Calculated properties

We ran DFT-r2SCAN on monoclinic Cs3(HSeO4)(SeO4) (P21/m, #11) and found that its electron DOS effective mass is 0.61 m_0, its effective conduction band density of states (300 K) is 1.2e+19 cm^-3, its gap to the next-higher conduction band is 0.61 eV, its hole density-of-states effective mass is 32 m_0, its valence band effective density of states Nv at 300 K is 4.6e+21 cm^-3 and its splitting of the top two valence bands is 0.00 eV.

When trigonal Cs3Ag2HgCl9 (P-3m1, #164) is calculated with r2SCAN+rVV10, the g(EF) is 0.22 per eV per atom.

When tetragonal Mg14InGa (P4/mmm, #123) is calculated with DFT-r2SCAN, the abs(CQ) for Ga is 5.44 MHz and the highest ν_NQR(Ga) is 2.72 MHz.

When monoclinic (NH4)2SrFe(CN)6·2H2O (C2/c, #15) is calculated with r2SCAN+rVV10, the electron DOS effective mass is 2.9 m_0, the effective conduction band density of states (300 K) is 1.3e+20 cm^-3, the gap to the next-higher conduction band is 0.01 eV, the hole effective mass is 11 m_0, the hole density-of-states effective mass is 7.3 m_0 and the valence band effective density of states Nv at 300 K is 5e+20 cm^-3.

We ran DFT-r2SCAN on tetragonal MgCo2Si (P4/mmm, #123) and found that its L* value is 79, its colour parameter a* is 0.00, its CIELAB b* (+ yellow, − blue) is 9 and its C*ab is 9.

When Pr6Fe13Cd (I4/mcm) is calculated with DFT-r2SCAN, the distance between nearest iron atoms is 2.44 Å, the NN Pr–Fe separation is 3.08 Å and the NN Pr–Cd separation is 3.40 Å.

When Eu3(BO3)2 (C2/c) is calculated with DFT-r2SCAN, the cohesive energy (E_coh) is 6.32 eV/atom and the D_calc is 6.43 g/cc. As measured, Eu3(BO3)2 (rhombohedral, R-3c) has a density of 6.31 g/cm³ (single crystal).

We ran DFT-r2SCAN on MgHfIrZn (F-43m) and found that its Hf 5d orbital occupancy per atom is 3.5, its hafnium 5d band centre (filled states only, Fermi level at zero) is -2.56 eV, its Ir 5d orbital occupancy per atom is 8.2, its iridium 5d band centre (filled states only, Fermi level at zero) is -2.84 eV, its Zn 3d orbital occupancy per atom is 9.9 and its zinc 3d band centre (filled states only, Fermi level at zero) is -7.60 eV.